Crystal; Symmetry; System; Method; Remark; Result
amorphous indium gallium oxide with an atomic In:Ga ratio of 1:1; -; O atom (bonded to 2 In and 2 Ga at 1.85 to 2.50 Å), defect-free, quenched sample 5; r²SCAN with semicore states; "such values missed their lab check; a learned potential made the glass"; ¹⁷O quadrupole coupling constant (C_Q) 3.60 MHz
uncoated rutile-phase GeO₂(110); -; ordered monolayer of the sulfonic acid C6H6O3S (R-SO3H → RSO3* + H*, R = phenyl, H* on a surface anion), 2.8 molecules per nm², 1 per cell; rev-vdW-DF2; "this kind of calculation missed its lab check; sensitive to the slab's thickness; such tilts were far too large"; chain tilt with respect to the substrate normal 47 °
VAl₃; I4/mmm; carbon at an interstitial site complexed with the vanadium vacancy, D022 structure; r2SCAN; "not checked against measurements; probably only metastable against splitting into two defects"; "relative formation energy of C (most stable site = 0) under extreme Al-rich conditions, at which a native defect forms at no energy cost 0.47 eV; relative formation energy of C (most stable site = 0) under extreme V-rich conditions, at which a native defect forms at no energy cost 2.87 eV; relative formation energy of C (most stable site = 0) at chemical potentials midway between the two limits 1.67 eV"
bare amorphous Al2O3; -; "surface O atom (bonded to 2 Al, and to Zr of the adsorbate; 0.2 Å above the adsorbate-free surface's top heavy atom; one of 2 alike) beside intact adsorbed ZrCl4, coverage 0.90 per nm²"; r²SCAN on r²SCAN+rVV10 geometries; "one small patch, and a learned potential made the glass; at best metastable, as a reacted form is lower"; "ground-state QTAIM charge of O -1.53 e; Bader charge of O with the core hole (hole charge included) -0.89 e; range of initial-state O 1s core-level shifts among like atoms (max − min) 0.20 eV"
amorphous indium zinc oxide with an atomic In:Zn ratio of 5:1; -; "In atom (bonded to 4 O; 3.07 Å from the defect) at interstitial H (charge +1; as a hydroxyl; nearest metals In at 2.6 Å, In at 2.7 Å, In at 2.8 Å, In at 2.9 Å and In at 3.1 Å)"; r2SCAN; "not checked against measurements; a learned potential made the glass; without the cell's charged background, about 0.2 eV higher per unit of positive charge; with the core hole its sign may differ"; "initial-state In 1s binding energy relative to the average for indium in the defect-free film 0.00 eV; In 1s binding energy shift in the initial-state approximation, relative to the same atom without the defect 0.04 eV"
gas-phase ligand exchange between WBr₅ and SiH₂Cl₂ to form WHBr₄ and SiHBrCl₂; -; -; transition-state theory with Eckart tunneling on r²SCAN-D4//ωB97X-D3(BJ); "not checked against measurements; strong spin-orbit coupling is left out"; "common logarithm of the high-pressure limiting rate coefficient in cm³ molecule⁻¹ s⁻¹ at 100 °C -23.7; common logarithm of the high-pressure limiting rate coefficient in cm³ molecule⁻¹ s⁻¹ at 200 °C -22.1; common logarithm of the high-pressure limiting rate coefficient in cm³ molecule⁻¹ s⁻¹ at 300 °C -21.0; common logarithm of the high-pressure limiting rate coefficient in cm³ molecule⁻¹ s⁻¹ at 400 °C -20.2"
gaseous ReBr5; -; name: rhenium pentabromide; binary-encounter-Bethe (BEB) theory on Hartree-Fock orbitals with an ωB97M-V threshold; "not checked against measurements; its ionization threshold is unsure"; "total electron-impact ionization cross section at 10 eV 0.151 Å²; total electron-impact ionization cross section at 12 eV 1.08 Å²; total electron-impact ionization cross section at 15 eV 4.24 Å²"
Mo; Im3̄m; lead impurity atom on the (110) facet, unreconstructed, with the step along [1-11], on the vicinal (5 4 -1) surface with terraces 11.5 Å wide, one Pb per 8.1 Å of step; RPBE on rescaled PBEsol geometries; the same calculation in r2SCAN+rVV10 missed its lab check; "step-edge binding energy Eb (most favourable terrace site to most favourable step site, positive for attraction to the step) 0.33 eV; step energy change Δβ per unit length (Pb moved from terrace to step) -40 meV/Å; log10 of the step-to-terrace site occupancy ratio (most stable site of each, dilute Boltzmann estimate at 25 °C) 5.6; log10 of the step-to-terrace site occupancy ratio (most stable site of each, dilute Boltzmann estimate at 200 °C) 3.5; log10 of the step-to-terrace site occupancy ratio (most stable site of each, dilute Boltzmann estimate at 400 °C) 2.5"